Within PET-OMAD-S (machine-learned potential), ε-zirconium dihydride (at 15 gigapascals) is found to have a Voigt–Reuss–Hill shear modulus of 41.50 GPa, a VRH-averaged elastic modulus E of 115.8 GPa, an elastic modulus C11 of 284.2 GPa, an elastic modulus C12 of 133.2 GPa, an elastic modulus C13 of 157.1 GPa and an elastic modulus C33 of 208.7 GPa. Within PBEsol, potassium lanthanum sulfide (KLaS2) (R-3m, no. 166) is found to have a bulk modulus of 41 GPa.